First-principles data

Formula, Space group, Theory, Result
La2Au6Ga3, R-3c, r2SCAN, "ħω_p 2.54 eV; rms electron group velocity at EF 3.10 ×10⁵ m/s; ρ0λ product 26.0 ×10⁻¹⁶ Ω m²; ωp,min 2.38 eV; ωp,max 2.82 eV; resistivity scaling figure of merit ρλ for the best axis 22.5 ×10⁻¹⁶ Ω m²"
LaCoSi, P4/nmm, r²SCAN+rVV10, "ħω_p 2.35 eV; rms electron group velocity at EF 3.83 ×10⁵ m/s; ρ0λ product 37.0 ×10⁻¹⁶ Ω m²; ωp,min 1.91 eV; ωp,max 2.54 eV; resistivity scaling figure of merit ρλ for the best axis 31.6 ×10⁻¹⁶ Ω m²"
InMo6Se4S4, P1, r2SCAN, "ħω_p 1.20 eV; rms electron group velocity at EF 1.46 ×10⁵ m/s; ρ0λ product 53.4 ×10⁻¹⁶ Ω m²; ωp,min 1.01 eV; ωp,max 1.41 eV; resistivity scaling figure of merit ρλ for the best axis 40.4 ×10⁻¹⁶ Ω m²"
PuAuBi2, P4/nmm, r²SCAN+rVV10, "ħω_p 3.14 eV; rms electron group velocity at EF 4.12 ×10⁵ m/s; ρ0λ product 24.0 ×10⁻¹⁶ Ω m²; ωp,min 1.53 eV; ωp,max 3.68 eV; resistivity scaling figure of merit ρλ for the best axis 18.2 ×10⁻¹⁶ Ω m²"
Ca8Rh3Au2, Cmmm, r2SCAN, "ħω_p 1.96 eV; rms electron group velocity at EF 3.65 ×10⁵ m/s; ρ0λ product 48.6 ×10⁻¹⁶ Ω m²; ωp,min 1.72 eV; ωp,max 2.20 eV; resistivity scaling figure of merit ρλ for the best axis 39.7 ×10⁻¹⁶ Ω m²"
V6Au2CN, P4/mmm, r2SCAN, "ħω_p 2.24 eV; rms electron group velocity at EF 2.39 ×10⁵ m/s; ρ0λ product 25.2 ×10⁻¹⁶ Ω m²; ωp,min 1.67 eV; ωp,max 2.47 eV; resistivity scaling figure of merit ρλ for the best axis 21.5 ×10⁻¹⁶ Ω m²"
Ti3Bi, Cmcm, r2SCAN, "ħω_p 1.95 eV; rms electron group velocity at EF 2.01 ×10⁵ m/s; ρ0λ product 27.8 ×10⁻¹⁶ Ω m²; ωp,min 1.70 eV; ωp,max 2.31 eV; resistivity scaling figure of merit ρλ for the best axis 20.0 ×10⁻¹⁶ Ω m²"
ordered Mg0.5Zn0.5Pd, P4/mmm, r2SCAN, "ħω_p 7.04 eV; rms electron group velocity at EF 11.2 ×10⁵ m/s; ρ0λ product 11.7 ×10⁻¹⁶ Ω m²; ωp,min 6.26 eV; ωp,max 8.38 eV; resistivity scaling figure of merit ρλ for the best axis 8.67 ×10⁻¹⁶ Ω m²"
Ca3Ag7Ge4, C2/m, r2SCAN, "ħω_p 3.52 eV; rms electron group velocity at EF 5.47 ×10⁵ m/s; ρ0λ product 22.4 ×10⁻¹⁶ Ω m²; ωp,min 2.71 eV; ωp,max 4.70 eV; resistivity scaling figure of merit ρλ for the best axis 12.8 ×10⁻¹⁶ Ω m²"
Zr3Ir2CuAl3, P-62m, r2SCAN, "ħω_p 3.54 eV; rms electron group velocity at EF 4.77 ×10⁵ m/s; ρ0λ product 23.0 ×10⁻¹⁶ Ω m²; ωp,min 1.46 eV; ωp,max 5.78 eV; resistivity scaling figure of merit ρλ for the best axis 9.68 ×10⁻¹⁶ Ω m²"
Ac2MnN4, P21/m, r2SCAN, "ħω_p 1.16 eV; rms electron group velocity at EF 1.56 ×10⁵ m/s; ρ0λ product 61.3 ×10⁻¹⁶ Ω m²; ωp,min 0.62 eV; ωp,max 1.69 eV; resistivity scaling figure of merit ρλ for the best axis 30.5 ×10⁻¹⁶ Ω m²"
Sc4Ru2PdGa, R-3m, r2SCAN, "ħω_p 3.80 eV; rms electron group velocity at EF 5.34 ×10⁵ m/s; ρ0λ product 20.0 ×10⁻¹⁶ Ω m²; ωp,min 3.67 eV; ωp,max 3.86 eV; resistivity scaling figure of merit ρλ for the best axis 19.5 ×10⁻¹⁶ Ω m²"
Ti3RhC, Imma, r2SCAN, "ħω_p 3.32 eV; rms electron group velocity at EF 2.97 ×10⁵ m/s; ρ0λ product 13.8 ×10⁻¹⁶ Ω m²; ωp,min 3.19 eV; ωp,max 3.48 eV; resistivity scaling figure of merit ρλ for the best axis 12.8 ×10⁻¹⁶ Ω m²"
Co2ZrSn, P63/mmc, r2SCAN, "ħω_p 2.47 eV; rms electron group velocity at EF 2.89 ×10⁵ m/s; ρ0λ product 24.8 ×10⁻¹⁶ Ω m²; ωp,min 1.50 eV; ωp,max 2.84 eV; resistivity scaling figure of merit ρλ for the best axis 19.5 ×10⁻¹⁶ Ω m²"
Ti4NbTe8, C2/m, r²SCAN+rVV10, "ħω_p 1.10 eV; rms electron group velocity at EF 1.88 ×10⁵ m/s; ρ0λ product 84.0 ×10⁻¹⁶ Ω m²; ωp,min 0.93 eV; ωp,max 1.32 eV; resistivity scaling figure of merit ρλ for the best axis 63.0 ×10⁻¹⁶ Ω m²"
ZrAg2, P6/mmm, r2SCAN, "ħω_p 5.18 eV; rms electron group velocity at EF 5.43 ×10⁵ m/s; ρ0λ product 10.4 ×10⁻¹⁶ Ω m²; ωp,min 4.72 eV; ωp,max 5.99 eV; resistivity scaling figure of merit ρλ for the best axis 8.10 ×10⁻¹⁶ Ω m²"
Y3FeSe, P21/m, r2SCAN, "ħω_p 1.31 eV; rms electron group velocity at EF 1.77 ×10⁵ m/s; ρ0λ product 57.4 ×10⁻¹⁶ Ω m²; ωp,min 0.79 eV; ωp,max 1.93 eV; resistivity scaling figure of merit ρλ for the best axis 27.9 ×10⁻¹⁶ Ω m²"
Zn7Al, I4/mmm, r2SCAN, "ħω_p 11.19 eV; rms electron group velocity at EF 15.5 ×10⁵ m/s; ρ0λ product 6.24 ×10⁻¹⁶ Ω m²; ωp,min 10.82 eV; ωp,max 11.37 eV; resistivity scaling figure of merit ρλ for the best axis 6.09 ×10⁻¹⁶ Ω m²"
Bi2Fe2O7, Fd-3m, r²SCAN+U, ħω_p 1.82 eV; rms electron group velocity at EF 2.25 ×10⁵ m/s; ρ0λ product 40.5 ×10⁻¹⁶ Ω m²; transport spin polarization Pt 100 %
Nd4MgRu, F-43m, r2SCAN, ħω_p 1.16 eV; rms electron group velocity at EF 1.33 ×10⁵ m/s; ρ0λ product 58.7 ×10⁻¹⁶ Ω m²
Y3Rh7P4, C2/m, r2SCAN, "ħω_p 2.75 eV; rms electron group velocity at EF 2.72 ×10⁵ m/s; ρ0λ product 19.2 ×10⁻¹⁶ Ω m²; ωp,min 2.48 eV; ωp,max 3.09 eV; resistivity scaling figure of merit ρλ for the best axis 15.7 ×10⁻¹⁶ Ω m²"
CaAg2Zn3, P6/mmm, r2SCAN, "ħω_p 6.62 eV; rms electron group velocity at EF 8.63 ×10⁵ m/s; ρ0λ product 10.7 ×10⁻¹⁶ Ω m²; ωp,min 6.21 eV; ωp,max 7.37 eV; resistivity scaling figure of merit ρλ for the best axis 9.34 ×10⁻¹⁶ Ω m²"
Sc3SbTe2, Immm, r²SCAN+rVV10, "ħω_p 4.19 eV; rms electron group velocity at EF 5.22 ×10⁵ m/s; ρ0λ product 15.4 ×10⁻¹⁶ Ω m²; ωp,min 3.71 eV; ωp,max 4.63 eV; resistivity scaling figure of merit ρλ for the best axis 13.5 ×10⁻¹⁶ Ω m²"
YbCuBi, P63mc, r2SCAN, "ħω_p 1.77 eV; rms electron group velocity at EF 4.03 ×10⁵ m/s; ρ0λ product 66.5 ×10⁻¹⁶ Ω m²; ωp,min 1.25 eV; ωp,max 1.98 eV; resistivity scaling figure of merit ρλ for the best axis 55.8 ×10⁻¹⁶ Ω m²"
Ti5NbIn2, I4/mmm, r2SCAN, "ħω_p 2.57 eV; rms electron group velocity at EF 2.43 ×10⁵ m/s; ρ0λ product 20.8 ×10⁻¹⁶ Ω m²; ωp,min 1.33 eV; ωp,max 3.00 eV; resistivity scaling figure of merit ρλ for the best axis 15.4 ×10⁻¹⁶ Ω m²"
fluorite-type TbH2, -, r2SCAN, ħω_p 4.76 eV; rms electron group velocity at EF 6.92 ×10⁵ m/s; ρ0λ product 15.2 ×10⁻¹⁶ Ω m²
Ta3CSe3, R-3, r²SCAN+rVV10, "ħω_p 1.61 eV; rms electron group velocity at EF 2.16 ×10⁵ m/s; ρ0λ product 45.8 ×10⁻¹⁶ Ω m²; ωp,min 1.40 eV; ωp,max 1.70 eV; resistivity scaling figure of merit ρλ for the best axis 41.9 ×10⁻¹⁶ Ω m²"
LaYMg6, P-6m2, r2SCAN, "ħω_p 2.57 eV; rms electron group velocity at EF 2.69 ×10⁵ m/s; ρ0λ product 22.3 ×10⁻¹⁶ Ω m²; ωp,min 2.52 eV; ωp,max 2.60 eV; resistivity scaling figure of merit ρλ for the best axis 22.0 ×10⁻¹⁶ Ω m²"
Ba2NiSi3, Fmmm, r2SCAN, "ħω_p 2.69 eV; rms electron group velocity at EF 3.11 ×10⁵ m/s; ρ0λ product 25.3 ×10⁻¹⁶ Ω m²; ωp,min 1.35 eV; ωp,max 3.19 eV; resistivity scaling figure of merit ρλ for the best axis 18.1 ×10⁻¹⁶ Ω m²"
Y3AsTe2, Immm, r²SCAN+rVV10, "ħω_p 4.19 eV; rms electron group velocity at EF 6.73 ×10⁵ m/s; ρ0λ product 19.5 ×10⁻¹⁶ Ω m²; ωp,min 2.86 eV; ωp,max 4.98 eV; resistivity scaling figure of merit ρλ for the best axis 14.9 ×10⁻¹⁶ Ω m²"
Pd2GaSb, P21/c, r2SCAN, "ħω_p 3.75 eV; rms electron group velocity at EF 5.79 ×10⁵ m/s; ρ0λ product 21.4 ×10⁻¹⁶ Ω m²; ωp,min 3.07 eV; ωp,max 4.23 eV; resistivity scaling figure of merit ρλ for the best axis 16.6 ×10⁻¹⁶ Ω m²"
Y4Co4Ga, C2/m, r2SCAN, "ħω_p 2.82 eV; rms electron group velocity at EF 3.13 ×10⁵ m/s; ρ0λ product 20.9 ×10⁻¹⁶ Ω m²; ωp,min 2.25 eV; ωp,max 3.65 eV; resistivity scaling figure of merit ρλ for the best axis 13.7 ×10⁻¹⁶ Ω m²"